{"formula": "GaAl2PSb2", "sg": "P3m1", "xc": "PET-OMAD-S (machine-learned potential)", "atomic volume [A^3/atom]": 26}